{"formula": "BaFe2PBi", "sg": "I4mm", "xc": "DFT-PBEsol", "magnetization M [μ_B/atom]": 0.1}